Simulation summary

Task: estimate the r2SCAN molecular dynamics result for the recoil ejection of Cu from the surface of clean Cu(110) + 8.4 Cl/nm² (kick along the outward normal to the Cu atom, which has 7 Cu-Cu and 2 Cu-Cl bonds to the surface and lies 1.82 Å below the highest atom, 0.72 nm² cell at 0 K, one trajectory after a recoil of 6.24 eV, the departing fragment being the kicked atoms with any ligands that hung on them, less any that have broken away).
Answer: rise of the departing fragment (at 13.57 fs) 0.58 Å, rise of the departing fragment (at 24.92 fs) 1.02 Å, rise of the departing fragment (at 39.51 fs) 1.56 Å, rise of the departing fragment (at 52.2 fs) 2.01 Å, rise of the departing fragment (at 68.5 fs) 2.54 Å and rise of the departing fragment (at 86.95 fs) 3.07 Å

Q: What does r2SCAN molecular dynamics give for the recoil ejection of AlF from the surface of AlN(0001), with NH2 on three in four of the top Al atoms and NH3 on the rest, then modified (NH2 replaced by F: 1.0 per nm²) (E_recoil = 15.69 eV applied to AlF as a whole along the outward surface normal, 3 Al-N surface bonds, Al 2.52 Å below the topmost atom, 1.00 nm² cell, 0 K, single trajectory, desorbing fragment = kicked atoms and any ligands dragged along, minus those lost) (remark: may be off, as the trajectory didn't conserve energy well)?
A: The rise of the departing fragment (at 90.61 fs) is 3.50 Å, the rise of the departing fragment (at 175.72 fs) is 4.00 Å, the rise of the departing fragment (at 211.72 fs) is 4.52 Å, the rise of the departing fragment (at 236.56 fs) is 5.00 Å and the rise of the departing fragment (at 265.68 fs) is 5.52 Å.

Q: What does r2SCAN molecular dynamics give for the recoil ejection of SiF2 from the surface of rearranged form of amorphous SiO2 with free OH, then modified (added HF: 5.5 per nm²) (kick along the outward normal to the group SiF2 as a whole, which has 2 Si-O bonds to the surface and whose Si lies 2.10 Å below the highest atom, 1.45 nm² cell at 0 K, one trajectory after a recoil of 19.89 eV, the departing fragment being the kicked atoms with any ligands that hung on them, less any that have broken away) (remark: a learned potential made the glass)?
A: The rise of the departing fragment (at 72.84 fs) is 3.50 Å, the rise of the departing fragment (at 95.34 fs) is 4.01 Å, the rise of the departing fragment (at 119.34 fs) is 4.51 Å and the rise of the departing fragment (at 152.34 fs) is 5.02 Å.

Task: estimate the r2SCAN molecular dynamics result for the recoil ejection of HfF from the surface of reconstructed, initially unterminated m-HfO2(001) with 2 F substituting for each O (0.9 per nm²) (outward-normal kick to the whole HfF group incl. shared ligands, 5 Hf-O and 1 F-Hf bonds to the surface, Hf 1.20 Å below the highest atom, 1.06 nm² cell, 0 K, one trajectory, 18.98 eV recoil, departing fragment = kicked atoms plus ligands that stayed on them, minus any that broke away).
Answer: rise of the departing fragment (at 13.65 fs) 0.57 Å, rise of the departing fragment (at 24.95 fs) 1.01 Å, rise of the departing fragment (at 39.68 fs) 1.52 Å, rise of the departing fragment (at 55.91 fs) 2.03 Å, rise of the departing fragment (at 73.56 fs) 2.53 Å and rise of the departing fragment (at 95.94 fs) 3.05 Å